Simulation summary

trigonal Ga3Al3P2As4 (space group No. 156) by GFN1-xTB (tight binding) -> c44 24.28 GPa